DFT results

Formula  Space group  Method  Result
TlY(SO₄)₂  P-3m1  r²SCAN  ⟨q_Bader⟩(Tl) 0.90 e; ⟨q_Bader⟩(Y) 2.39 e; ⟨q_Bader⟩(S) 4.13 e; ⟨q_Bader⟩(O) -1.44 e
RbGaAl₂Br₈  R-3  r²SCAN+rVV10  electron effective mass m* 0.54 m_e
SrNi₂Sn₂  Fddd  r²SCAN  imaginary part of the dielectric constant due to interband transitions at 3 eV 8.6; imaginary part of the dielectric constant due to interband transitions at 5 eV 6.7
IrZn3  P63/mmc  r²SCAN  V/N 13.6 Å³ per atom
Bi₁₆O₂₅  I-42m  r²SCAN  E_hull 45 meV/atom; crystal binding energy relative to isolated atoms 3.84 eV atom⁻¹; theoretical density 9.10 g cm⁻³; formation energy with SOC -1.043 eV atom⁻¹
C₈H₇ClO₂  P2₁/c  HSE  calculated band gap 5.28 eV
KTe₂F₉  P-1  r²SCAN+rVV10  valence band DOS mass 4.8 m_e; valence band effective density of states Nv at 300 K 2.6e+20 cm^-3; energy offset between the first and second valence bands 0.06 eV
Nb₂CoIrGe₂  Pm  r²SCAN  energy offset between the first and second valence bands 0.00 eV
Cd₂TeO₅  C2/c  r²SCAN  r2SCAN band gap before spin-orbit correction 1.20 eV
CaCu₂  P6/mmm  r²SCAN  colour parameter L* 80; color coordinate a* 0.00; b* value 4; C* 4
ordered YNi₂As₀.₅P₁.₅  P-4m2  r²SCAN  Y-4d N(EF) per eV per Y atom 0.31; Ni-3d N(EF) per eV per Ni atom 0.41; As-4s N(EF) per eV per As atom 0.023; As-4p N(EF) per eV per As atom 0.16; P-3p N(EF) per eV per P atom 0.23
ordered Hf₀.₅Ti₀.₅Ru  Fm-3m  r²SCAN  reflectance (λ = 450 nm) 54 %; reflectance (λ = 550 nm) 56 %; reflectance (λ = 633 nm) 56 %; reflectance (λ = 650 nm) 56 %
ZnMn2Se4  Fd-3m  r²SCAN  on-site magnetic moment m_Zn 0.03 μB; on-site magnetic moment m_Mn 3.97 μB; on-site magnetic moment m_Se -0.09 μB
cyclopentadienylzirconium tribromide (ZrC₅H₅Br₃)  P-1  r²SCAN+rVV10  mean Bader atomic volume of zirconium 12.7 Å3; mean Bader atomic volume of carbon 10.5 Å3; mean Bader atomic volume of hydrogen 6.2 Å3; mean Bader atomic volume of bromine 35.2 Å3
Hf₆CoSi₂  P-62m  r²SCAN  real dielectric function ε1(633 nm) 1.1; imaginary permittivity ε″ at 633 nm 21
LaZn₉Ga₃  C2/m  r²SCAN  absorption cross section per particle volume (C_abs/V) for a small sphere immersed in water, 400 to 700 nm 8.1 μm²/μm³; absorption cross section per particle volume (C_abs/V) for a small sphere immersed in water, 700 to 1350 nm 2.4 μm²/μm³